Simulation summary

cubic CaYPdPt [No. 216]; r2SCAN; bulk elastic modulus: 90 GPa
tetragonal MnRh5Zn4 [No. 123]; r2SCAN; shear elastic modulus: 81.7 GPa; tensile modulus: 215 GPa; negative ratio of transverse to axial strain: 0.31; mass density: 10.3 g/cm^3; bulk modulus B: 191 GPa; A_U: 0.91
In2GeTe4 [I-42m]; r2SCAN+rVV10; interband absorption edge: 1.06 eV; solar energy absorption of an opaque layer: 64 %; daylight transmission at 10 nm thickness: 42 %; bandwidth of hyperbolic dispersion: 0.00 eV; interband ε_2 averaged over 800–2500 nm: 2.7
trigonal Hg3UF6 [No. 162]; r2SCAN+rVV10; intraband plasma frequency: 5.63 eV; v_F,rms: 16.2 ×10⁵ m/s; ρλ: 25.1 ×10⁻¹⁶ Ω m²; minimum unscreened plasma frequency: 0.05 eV; max. plasma freq.: 6.90 eV; figure of merit ρλ along the optimal transport axis: 16.7 ×10⁻¹⁶ Ω m²
ZnTlSb [Pnma]; HSE06; calculated band-gap energy: 0.36 eV
orthorhombic CsBa2US5 [No. 71]; r2SCAN+rVV10; shortest U–S bond length: 2.58 Å; shortest Ba–S bond length: 3.09 Å; shortest Cs–S bond length: 3.84 Å
BaMg2Pt3 [P6/mmm]; r2SCAN; Mg NQCC (absolute value): 12.2 MHz; frequency of the uppermost Mg NQR line: 3.67 MHz
cubic TiCoPdAl [No. 216]; r2SCAN; ⟨V_Bader⟩(Ti): 9.6 Å3; ⟨V_Bader⟩(Co): 16.2 Å3; ⟨V_Bader⟩(Pd): 22.0 Å3; ⟨V_Bader⟩(Al): 7.7 Å3
orthorhombic CaAu2Bi [No. 38]; r2SCAN; density of states at the Fermi level with spin-orbit coupling: 0.41 per eV per atom
monoclinic C14H12BrClN2O4 [No. 4]; r2SCAN+rVV10 shifted to the HSE06 gap; static refractive index n(0): 1.75; optical dielectric constant: 3.05; n(589 nm): 1.79; static electronic birefringence: 0.046; birefringence at 589 nm: 0.054; V-number: 25
tetragonal La5Sn2As [No. 140]; r2SCAN; Sn 5p orbital occupancy per atom: 2.7; centroid of the occupied Sn 5p PDOS (E_F = 0): -1.97 eV; As 4s orbital occupancy per atom: 1.6; centroid of the occupied As 4s PDOS (E_F = 0): -10.65 eV; As 4p orbital occupancy per atom: 3.8; centroid of the occupied As 4p PDOS (E_F = 0): -2.74 eV
orthorhombic HfZrCo [No. 70]; r2SCAN; mean atoms-in-molecules (AIM) charge on Hf: 0.75 e; mean atoms-in-molecules (AIM) charge on Zr: 0.98 e; mean atoms-in-molecules (AIM) charge on Co: -1.74 e
Mg14FeVO16 [Pmmm]; r2SCAN+U; conduction-band effective mass: 8.10 m0
orthorhombic trinickel phosphide (Ni3P) [No. 63]; r2SCAN; electronic density of states at the Fermi level N(E_F): 0.39 per eV per atom
Ac2MgTiS6 [C2/m]; r2SCAN + SOC; valence-band spin splitting: 0.00 meV; valence-band spin-splitting coefficient α: 0.00 eV Å; spin splitting of the conduction band: 0.00 meV; spin-splitting coefficient α for conduction electrons: 0.00 eV Å
LaMn2Si2C [P4/mmm]; r2SCAN; 11 component of the elastic stiffness tensor in Voigt notation: 233 GPa; 12 component of the elastic stiffness tensor in Voigt notation: 55.9 GPa; 13 component of the elastic stiffness tensor in Voigt notation: 49.6 GPa; 33 component of the elastic stiffness tensor in Voigt notation: 231 GPa; 44 component of the elastic stiffness tensor in Voigt notation: 91.0 GPa; 66 component of the elastic stiffness tensor in Voigt notation: 86.2 GPa
tetragonal V7Rh [No. 139]; r2SCAN; shortest V–V bond length: 2.53 Å; shortest V–Rh bond length: 2.59 Å
orthorhombic Mg5Ag6Sn [No. 65]; r2SCAN; ⟨V_Bader⟩(Mg): 6.3 Å3; ⟨V_Bader⟩(Ag): 27.5 Å3; ⟨V_Bader⟩(Sn): 24.8 Å3
orthorhombic Hf5TiFe6 [No. 71]; r2SCAN; Hf-5d N(E_F) per eV per Hf atom: 0.20; Ti-3d N(E_F) per eV per Ti atom: 0.27; Fe-3d N(E_F) per eV per Fe atom: 0.38
triclinic K3Ba2WO6 [No. 2]; r2SCAN+U; m_e* (DOS): 0.52 m0; N_C (300 K): 9.5e+18 per cm³; energy separation to the next conduction band of the same spin: 0.80 eV; ΔE from CBM to opposite-spin CBM: 0.03 eV; hole effective mass m_h*: 17 m0; density of states effective mass of holes: 12 m0
La6CoRu2Au [R3]; r2SCAN; ⟨V_Bader⟩(La): 28.7 Å3; ⟨V_Bader⟩(Co): 24.7 Å3; ⟨V_Bader⟩(Ru): 31.4 Å3; ⟨V_Bader⟩(Au): 34.1 Å3
monoclinic La2CuGe [No. 11]; r2SCAN; volume: 26.4 Å^3/atom
orthorhombic KHg2AlSe4 [No. 23]; r2SCAN+rVV10; convex hull distance ΔE_hull: 26 meV per atom; cohesive energy: 2.89 eV/atom; mass density: 5.69 g/cm^3; formation energy with SOC: -0.775 eV/atom
tetragonal YGa2Al2 [No. 139]; r2SCAN; V_zz(Al): -0.78 ×10²¹ V/m²; EFG asymmetry parameter η at the Al site: 0.00; Al NQCC (absolute value): 2.77 MHz; frequency of the uppermost Al NQR line: 0.831 MHz
orthorhombic ZnAlON [No. 29]; r2SCAN; bulk/shear modulus ratio: 2.25; v_l: 7.20 km/s; transverse acoustic velocity: 3.80 km/s; average sound velocity: 4.25 km/s; Debye temperature (Θ_D): 553 K; lower limit of lattice thermal conductivity: 1.6 W/(m·K)
tetragonal Ca2Ni4Sn3Ge [No. 115]; r2SCAN; volume: 18.8 Å^3/atom
tetragonal NaMgAs [No. 129]; r2SCAN + SOC; valence-band spin splitting: 0.00 meV; valence-band spin-splitting coefficient α: 0.00 eV Å; spin splitting of the conduction band: 0.00 meV; spin-splitting coefficient α for conduction electrons: 0.00 eV Å
monoclinic Ba3Sn2P4 [No. 14]; r2SCAN+rVV10 shifted to the HSE06 gap; static refractive index n(0): 3.02; optical dielectric constant: 9.10; n(589 nm): 3.86; static electronic birefringence: 0.134; birefringence at 589 nm: 0.186; optical absorption edge at 1 μm⁻¹ (direct transitions only): 1.67 eV
tetragonal Rb2NaZrOF5 [No. 107]; r2SCAN; F 2p orbital occupancy per atom: 5.7; occupied F 2p band centre relative to the VBM: -3.02 eV
rhombohedral Pu2ClF4 [No. 166]; r2SCAN+U; reflectivity (450 nm): 11 %; reflectivity (550 nm): 10 %; reflectivity (633 nm): 10 %; reflectivity (650 nm): 10 %
SrAl2S4 [I422]; r2SCAN; bulk elastic modulus: 40 GPa
Sc4Pt2Sn [P63/mmc]; r2SCAN; ρλ along the worst axis: 39.8 ×10⁻¹⁶ Ω m²